tetragonal YPd₂Au (space group No. 123), wavelength: 633, thickness: 10; DFT (r2SCAN); chroma in the L*a*b* color space: 4; solar absorptance of a flat surface: 45 %; light transmittance τ_v of a layer of thickness 10 nm under daylight illumination: 22 %; spectral bandwidth of optical hyperbolicity: 0.00 eV; polarization-dependent reflectance difference (633 nm): 1 points
monoclinic Tl₂FeGaSe₄ (space group No. 8); r2SCAN+rVV10; V/N: 27.2 Å³/atom
monoclinic Ag₃Hg₂Ga₃Se₈ (space group No. 3); r2SCAN+rVV10; E_form: -0.44 eV atom⁻¹
tetragonal KLiBe₂F₆ (space group No. 122); r2SCAN+rVV10; magnetization M: 0.00 μB/atom
rhombohedral CaIn₂As₂ (space group No. 166); rev-vdW-DF2; magnetization M: 0.00 μB/atom
Au2ScInS4 (space group P2/m), temperature: 300; Boltzmann equation in r2SCAN; directionally averaged lattice thermal conductivity κ_L at 300 K from the r2SCAN phonon BTE: 6.40 W/(m·K); average relative linewidth ⟨Γ/ω⟩ at 300 K from the r2SCAN phonon Boltzmann equation: 2.2 %; off-diagonal share of the lattice thermal conductivity at 300 K from r2SCAN Boltzmann transport: 3 %
tetragonal Co₄BeGaSi₂ (space group No. 123); DFT (r2SCAN); energy relative to the most stable decomposition products: 58 meV atom⁻¹; density of states at the Fermi level: 0.23 per eV per atom
cubic trisodium trithioarsenite (space group No. 198); r2SCAN+rVV10; density: 2.63 g/cm^3; energy relative to the most stable decomposition products: -56 meV atom⁻¹; E_coh: 3.26 eV atom⁻¹ [experimental value: density 2.47 g/cm³]
orthorhombic Ba₃GeN (space group No. 62); DFT (r2SCAN); theoretical bandgap: 0.00 eV
cubic DyGa₃ (space group No. 221); DFT (r2SCAN); r2SCAN full-QHA average linear CTE at 300 K: 20.3 10⁻⁶/K; degree of cancellation of the positive thermal expansivity contribution by negative-γ phonon modes at T = 300 K (r2SCAN meta-GGA): 0.0 %
tetragonal BaPb₂F₆ (space group No. 139); hybrid DFT (HSE06); theoretical bandgap: 5.48 eV
CaMgGe (space group Pnma); hybrid DFT (HSE06); theoretical bandgap: 0.29 eV
Yb3Rh3Ga8 (space group Immm); the free ion's multiplets; effective magnetic moment of the free f ion at 300 K: 4.5 μB
hexagonal ThAuSn (space group No. 194); DFT (r2SCAN); density: 11.96 g/cm^3; energy relative to the most stable decomposition products: 65 meV atom⁻¹; E_coh: 4.89 eV atom⁻¹; density of states at the Fermi level: 0.61 per eV per atom
cubic Ag₃TiS₄ (space group No. 215); DFT-PBEsol; density: 4.00 g/cm^3; density of states at the Fermi level: 0.55 per eV per atom
monoclinic RbHf₂AsS₃ (space group No. 6); DFT-PBE; V/N: 28.5 Å³/atom
Rb2HfSe3 (space group Cmcm); r2SCAN+rVV10; theoretical bandgap: 1.81 eV
tetragonal RbPd₂Bi₂ (space group No. 139); r2SCAN+rVV10; magnetization M: 0.00 μB/atom
SrGeH (space group Cmcm); DFT-PBEsol; magnetization M: 0.00 μB/atom
trigonal SrAlSiH (space group No. 164); DD-r2SCANH with spin-orbit coupling; E_g^dir − E_g (DD-r2SCANH): 0.13 eV
SrRh2O4 (space group P2/m), temperature: 300; Boltzmann equation in PET-MAD (on a structure that the potential relaxed and DFT didn't); Λ at κ_cum/κ_L = 0.5 (MLP-based phonon BTE, 300 K): 22.0 nm
tetragonal SrInSn₂ (space group No. 140); r2SCAN+rVV10; V/N: 28.7 Å³/atom
BiCuHgS3 (space group Pc); r2SCAN+rVV10; electron effective mass m*: 0.19 m_0
Hg2WO4 (space group C2/c); r2SCAN+rVV10; highest hole effective mass in any crystal direction: 3.59 m_0; separation ΔE between the top valence band and the next lower band at the hole band edge: 0.64 eV; minimum energy separation to the next conduction band for states near the CBM: 0.12 eV; minimum VB1–VB2 splitting over states near the VBM: 0.37 eV; energy separation between the CBM and the opposite-spin conduction band edge: 0.00 eV; magnitude of the exchange splitting of the valence band edge: 0.00 eV